Simulation summary

Q: What does r2SCAN with a full core hole give for an O atom (neighbours Zn at 1.97 Å (which has 4 O), In at 2.12 Å (6 O), In at 2.16 Å (6 O), Zn at 2.22 Å (5 O)) in amorphous indium zinc oxide with an atomic In:Zn ratio of 1:1 (sample 2, generated by quenching, no defect introduced, smeared by 1 eV, energy axis anchored to the peak position measured for ZnO) (remark: not checked against measurements; a learned potential made the glass)?
A: The σ_peak (O K-edge absorption, 1st of 2 peaks) is 1.29 Mb and the maximum cross-section σ_max of O K-edge absorption peak 2 of 2 is 0.78 Mb.

Q: What does r2SCAN with half a core hole give for an O atom (neighbours Ga at 1.82 Å (which has 4 O), Zn at 1.89 Å (3 O), In at 2.23 Å (6 O); 2.67 Å from the defect) at an O vacancy (charge 0; the missing O was bonded to 1 Ga and 2 Zn; nearest metals Zn at 1.5 Å, Ga at 1.7 Å, Zn at 1.9 Å, Zn at 3.2 Å and Zn at 3.5 Å) in non-crystalline InGaZnO4 formed by cooling at 3 kelvin per picosecond (1 eV smearing, energy calibration from the experimental ZnO peak position) (remark: not checked against measurements; a learned potential made the glass)?
A: The σ_peak (O K-edge absorption, 1st of 2 peaks) is 1.28 Mb and the maximum cross-section σ_max of O K-edge absorption peak 2 of 2 is 0.51 Mb.

Q: What does r2SCAN with half a core hole give for an O atom (neighbours Ga at 1.92 Å (which has 4 O), In at 2.17 Å (5 O), In at 2.22 Å (6 O), In at 2.47 Å (6 O)) in amorphous In-Ga-Zn oxide (In:Ga:Zn = 1:3:2) (defect-free, quenched sample 1, 1 eV broadening, energy scale calibrated to ZnO's measured peak) (remark: not checked against measurements; a learned potential made the glass)?
A: The σ_peak (O K-edge absorption, 1st of 4 peaks) is 1.13 Mb, the maximum cross-section σ_max of O K-edge absorption peak 2 of 4 is 0.92 Mb, the σ_abs at the 3rd of 4 O K-edge peaks is 0.79 Mb and the σ_abs at the 4th of 4 O K-edge maxima is 0.63 Mb.

Q: What does LAK with a full core hole on r2SCAN geometries give for an O atom (neighbours Ga at 1.85 Å (which has 4 O), In at 2.10 Å (5 O), In at 2.19 Å (6 O)) in non-crystalline In–Ga–Zn oxide with [In]:[Ga]:[Zn] = 3:1:1 (sample 2, generated by quenching, no defect introduced, smeared by 1 eV, energy axis anchored to the peak position measured for ZnO) (remark: not checked against measurements; a learned potential made the glass)?
A: The σ_peak (O K-edge absorption, 1st of 2 peaks) is 1.31 Mb and the maximum cross-section σ_max of O K-edge absorption peak 2 of 2 is 0.69 Mb.